We ran HSE on Ptᵢ in alpha-Ga₂O₃ (remark: a lower state may be missing; spin-orbit coupling matters here, and is left out; less sure for a partly filled d or f shell; the host's gap may be too narrow; the guest may have taken a host atom's site; this method missed its lab check) and found that its charge-state transition level (4+/2+) referenced to the VBM is 2.63 eV and its charge-state transition level (4+/2+) under the CBM is 2.01 eV.
We ran r2SCAN+rVV10 with HSE06 band edges on Wᵢ in 2H-MoTe₂ (remark: a lower state may be missing; spin-orbit coupling matters here, and is left out; less sure for a partly filled d or f shell; a charge may not be stable) and found that its charge-state transition level (2+/+) referenced to the VBM is 0.20 eV and its charge-state transition level (2+/+) under the CBM is 0.99 eV.
When Va_Si–Ti_Si in 4H-SiC (lowest-energy structure taken separately for each charge) is calculated with r²SCAN (remark: not checked against measurements), the charge-state transition level (2−/3−) referenced to the VBM is 2.35 eV, the pressure coefficient of ε(-2/-3) − EV is 2 meV/GPa and the d[EC − ε(-2/-3)]/dP is 0 meV/GPa.
We ran HSE on K_Zr in orthorhombic PbZrO₃ (remark: the host's gap is unsure) and found that its charge-state transition level (−/3−) referenced to the VBM is 0.91 eV and its charge-state transition level (−/3−) under the CBM is 3.02 eV.
When Va_Ga–C_As in GaAs (μ_tot(q = 0) = 0 μB, μ_tot(q = -1) = 1 μB, q = -1 in a metastable atomic configuration) is calculated with DD-r2SCAN (remark: the same atoms are lower as another defect; the pair isn't bound at some charges), the charge-state transition level (0/−) referenced to the VBM is 1.08 eV and the charge-state transition level (0/−) under the CBM is 0.27 eV.
When W_Hf–Ca_Hf in baddeleyite-type HfO₂ (lowest-energy structure taken separately for each charge) is calculated with HSE (remark: not checked against measurements), the charge-state transition level (0/−) referenced to the VBM is 3.33 eV, the pressure coefficient of ε(0/-1) − EV is 10 meV/GPa and the d[EC − ε(0/-1)]/dP is -9 meV/GPa.
When Pd_B in Al₇BN₈ (space group Cm) (atomically ordered alloy) is calculated with DD-RSH-CAM (remark: less sure for a partly filled d or f shell; a charge may not be stable), the charge-state transition level (2+/+) referenced to the VBM is 0.22 eV and the charge-state transition level (2+/+) under the CBM is 5.68 eV.
When Au on Si's site next to interstitial Mn in diamond cubic Si (space group Fd-3m) (net spin 4 μB at charge 0 and 5 μB at charge -1) is calculated with DD-r2SCAN, the charge-state transition level (0/−) referenced to the VBM is 0.82 eV and the charge-state transition level (0/−) under the CBM is 0.33 eV.
When Sb_Hf in zircon-type HfSiO₄ (total magnetic moment 0 μB for q = +1 and 1 μB for q = 0) is calculated with HISS (remark: one charge is never the lowest (negative U); this method missed its lab check), the charge-state transition level (+/0) referenced to the VBM is 4.02 eV and the charge-state transition level (+/0) under the CBM is 4.19 eV.
When Pb_B in BN (space group F-43m) is calculated with HSE (remark: spin-orbit coupling matters here, and is left out; the host's gap may be too narrow; not converged with the cell's size; this method missed its lab check), the charge-state transition level (+/0) referenced to the VBM is 4.91 eV and the charge-state transition level (+/0) under the CBM is 0.88 eV.
When Ca on Si's site in Si2CN4 (space group Aea2) is calculated with DD-RSH-CAM, the charge-state transition level (+/0) referenced to the VBM is 1.42 eV, the charge-state transition level (+/0) under the CBM is 6.03 eV, the charge-state transition level (0/−) referenced to the VBM is 2.26 eV, the charge-state transition level (0/−) under the CBM is 5.20 eV, the charge-state transition level (−/2−) referenced to the VBM is 2.67 eV and the charge-state transition level (−/2−) under the CBM is 4.79 eV.
We ran HISS on Os_Ti in rutile TiO₂ (space group P4₂/mnm) (total magnetic moment 2 μB for q = +2 and 3 μB for q = +1) (remark: depends on the cell's size; this method missed its lab check) and found that its charge-state transition level (2+/+) referenced to the VBM is 1.44 eV and its charge-state transition level (2+/+) under the CBM is 2.72 eV.
When Pd on Zn's site in ZnTe (space group F-43m) is calculated with HSE (remark: spin-orbit coupling matters here, and is left out; less sure for a partly filled d or f shell), the charge-state transition level (0/−) referenced to the VBM is 0.77 eV, the charge-state transition level (0/−) under the CBM is 1.56 eV, the charge-state transition level (−/2−) referenced to the VBM is 1.61 eV and the charge-state transition level (−/2−) under the CBM is 0.72 eV.
We ran r²SCAN on Va_La–N_O in rhombohedral LaAlO₃ (space group R-3c) (lowest-energy structure taken separately for each charge) (remark: its two charges lie on unlike sites or axes; not checked against measurements) and found that its charge-state transition level (+/3−) referenced to the VBM is 1.17 eV.
When Oᵢ–Hf_Si in beta-Si₃N₄ (μ_tot(q = -1) = 1 μB, μ_tot(q = -2) = 0 μB, q = -2 in a metastable atomic configuration) is calculated with DD-r2SCAN (remark: one charge is never the lowest (negative U)), the charge-state transition level (−/2−) referenced to the VBM is 2.90 eV and the charge-state transition level (−/2−) under the CBM is 4.05 eV.
We ran HSE on Zn_Sn in cassiterite (SnO₂) (total magnetic moment 1 μB for q = -1 and 0 μB for q = -2) and found that its charge-state transition level (−/2−) referenced to the VBM is 1.23 eV and its charge-state transition level (−/2−) under the CBM is 1.63 eV.
When Ptᵢ in gamma-InSe (space group R3m) is calculated with r2SCAN+rVV10 with HSE06 band edges (remark: a lower state may be missing; spin-orbit coupling matters here, and is left out; less sure for a partly filled d or f shell; a charge may not be stable), the charge-state transition level (+/0) referenced to the VBM is 0.00 eV and the charge-state transition level (+/0) under the CBM is 1.15 eV.
When Mo_Zn in ZnO (total magnetic moment 1 μB for q = +3 and 2 μB for q = +2) is calculated with DD-r2SCAN, the charge-state transition level (3+/2+) referenced to the VBM is 1.35 eV and the charge-state transition level (3+/2+) under the CBM is 2.00 eV.
When Rh_Zr in ordered Hf₀.₅Zr₀.₅O₂ (space group P2₁) (atomically ordered alloy) is calculated with G0W0@r2SCAN + r2SCAN relaxation energies (remark: less sure for a partly filled d or f shell; the host's gap may be too narrow; not converged with the cell's size; not checked against measurements), the charge-state transition level (0/−) referenced to the VBM is 2.09 eV, the charge-state transition level (−/2−) referenced to the VBM is 3.66 eV and the charge-state transition level (2−/3−) referenced to the VBM is 4.18 eV.
When Bi_Ca in CaF₂ (space group Fm-3m) is calculated with DD-RSH-CAM (remark: spin-orbit coupling matters here, and is left out; the host's gap may be too wide), the charge-state transition level (+/−) referenced to the VBM is 9.80 eV, the charge-state transition level (+/−) under the CBM is 3.55 eV, the charge-state transition level (−/2−) referenced to the VBM is 10.19 eV, the charge-state transition level (−/2−) under the CBM is 3.15 eV, the charge-state transition level (2−/3−) referenced to the VBM is 10.86 eV and the charge-state transition level (2−/3−) under the CBM is 2.49 eV.
When Bi_Ga in ordered Ga₀.₅Al₀.₅Sb (space group P-4m2) (atomically ordered alloy) is calculated with HSE (remark: spin-orbit coupling matters here, and is left out), the charge-state transition level (+/0) referenced to the VBM is 0.49 eV and the charge-state transition level (+/0) under the CBM is 0.61 eV.
We ran r²SCAN on Hf on Al's site next to Li on Al's site in wurtzite AlN (space group P63mc) (in its lowest form at each charge) (remark: not checked against measurements) and found that its charge-state transition level (+/0) referenced to the VBM is 0.26 eV, its pressure coefficient of ε(+1/0) − EV is -4 meV/GPa and its d[EC − ε(+1/0)]/dP is 46 meV/GPa.
When Sb_Zn in ordered Mg₀.₁₂₅Zn₀.₈₇₅Se (space group F-43m) (alloy with ordered site occupancy, 4b crystallographic site with 4 adjacent selenium atoms, 2.47 Å away on average) is calculated with HSE (remark: the host's gap may be too narrow), the charge-state transition level (2+/+) referenced to the VBM is 0.37 eV, the charge-state transition level (2+/+) under the CBM is 2.13 eV, the charge-state transition level (+/0) referenced to the VBM is 1.97 eV and the charge-state transition level (+/0) under the CBM is 0.53 eV.
When Ptᵢ in 3R-MoS₂ is calculated with r2SCAN+rVV10 with HSE06 band edges (remark: not converged with the cell's size; a lower state may be missing; spin-orbit coupling matters here, and is left out; less sure for a partly filled d or f shell; a charge may not be stable), the charge-state transition level (+/0) referenced to the VBM is 0.01 eV and the charge-state transition level (+/0) under the CBM is 1.41 eV.